Simulation summary

Compound, Space group, Case, Method, Remark, Result
MgB2GeO6, R-3, -, PBEsol, -, compression modulus 158 GPa
ZnRuAs, #129, -, r2SCAN, -, "electronic density of states near the Fermi level (within about 0.2 eV) 0.414 states/eV per atom; direction-averaged Drude plasma frequency 4.371 eV; ħω_p,ab 4.603 eV; Drude plasma energy ħω_p along the c axis 3.868 eV; ρ0λ averaged over transport directions 14.54 10⁻¹⁶ Ω m²; basal-plane ρλ 13.00 10⁻¹⁶ Ω m²"
Mg2Zn2S3Se, #6, -0.8% uniaxial strain along [010], r2SCAN, -, lowest Γ-point phonon frequency excluding acoustic modes (imaginary reported as negative) 66.43 1/cm; average electronic part of the relative permittivity 4.700; zero-frequency electronic refractive index (directional average) 2.168
CaCuO2, P4/mmm, -, PBEsol, -, E_f -1.9 eV/atom
Ge3Si, R-3m, -, HISS+SOC, -, theoretical Eg 1.1 eV
Ba2ZrPtO6, #225, -, r2SCAN, -, E_f -2.7 eV/atom
Sr2SeH2, #139, -, PET-MAD-S 1.6+D3(BJ) (machine-learned potential), -, atomic volume 20 A^3/atom
Nb4N2PAs, #187, -, PBEsol, -, "lowest Γ-point phonon frequency excluding acoustic modes (imaginary reported as negative) 99.62 1/cm; basal-plane resistivity due to electron-phonon scattering at 300 K 38.97 μΩ-cm; ρc (phonon-limited, 300 K) 70.91 μΩ-cm; electron-phonon mass enhancement parameter λ 1.004; electron mean free path at 300 K 2.770 nm"
ReFeNi, #156, -, r2SCAN, not the ground state, electronic density of states near the Fermi level (within about 0.2 eV) 0.911 states/eV per atom; mean Fermi speed 3.568 10⁵ m/s; spin polarisation near the Fermi level -27.80 %; maximum local spin moment 3.021 μB
Zr4Te3Se, #107, -, vdW-DF3-opt1, -, E_f -1.0 eV/atom
Cd3Sc3P3SeS2, Cm, -, HSE06, -, theoretical Eg^dir 3.004 eV
Zn5Se4Te, I-4m2, +2% biaxial strain in the (100) plane, Stillinger-Weber (force field), -, atomic volume 25 A^3/atom
ZnCd3Sb4P4, #1, -, r2SCAN, -, E_f -0.1 eV/atom
MoSe2, R-3m, -, BEEF-vdW, -, electronic density of states near the Fermi level (within about 0.2 eV) 0.377 states/eV per atom; mean Fermi speed 3.297 10⁵ m/s
CsLiMgTe2, #119, -, r2SCAN, -, atomic volume 34 A^3/atom
La6CoO12, #148, -, PBEsol, without LO-TO splitting, highest optical phonon frequency at Γ 541 1/cm
TaNbAsP, #7, -, OFR2, -, E_f -0.8 eV/atom
NaCaCdSb, #216, -, r2SCAN, -, atomic volume 27 A^3/atom
Sc4Sb2AsTe, Cmmm, -, SG4, -, theoretical Eg 0.0 eV
Zr5TiZn2In4, #139, -, r2SCAN+SOC, -, electronic density of states near the Fermi level (within about 0.4 eV) 0.715 states/eV per atom; Zr3ZnIn2–Ti3ZnIn2 mixing energy (P4/mmm endmembers as reference) 7.556 meV atom⁻¹
GaAl3N4, Amm2, -0.5% biaxial strain in the (001) plane, PET-OMAD-S (machine-learned potential), -, atomic volume 11 A^3/atom
Cu2AuIn, P4/mmm, -, HSE06, -, compression modulus 115 GPa
Rb2NaInCl4, #10, -, HSE06, -, average bond length from Cl to its 6 closest atoms 3.199 Å
Heusler MnCo2Si, -, -0.5% biaxial strain in the (001) plane, PBEsol+DMFT, -, largest screened d-shell local moment in the paramagnetic phase 3.280 μB; max. d-shell μ_inst 3.484 μB